Calculated properties

[DFT (PBEsol)] tetragonal IrRh2Zn [I-4m2, tetragonal]: C13 = 211.5 GPa, C33 = 366.4 GPa, C44 = 154.6 GPa, free-carrier plasma energy averaged over all directions = 4.765 eV, bare in-plane plasma frequency ω_p,ab = 5.251 eV, intraband plasma energy for polarisation parallel to the c axis = 3.599 eV
[PET-MAD-S 1.6 (machine-learned potential)] MgVGe [P4/nmm] (remark: without LO-TO splitting): ω_max(Γ) = 309 cm⁻¹